First-principles data

Q: What does DFT (PBE) give for Si5Ge2CSn2 (Imm2) (at 3 GPa)?
A: The calculated band gap is 0.00 eV.

Task: estimate the DFT (PBEsol) result for Sc2InGaO6 (R3) (-1% biaxial strain in the (11-20) plane).
Answer: volume 11.2 Å³ per atom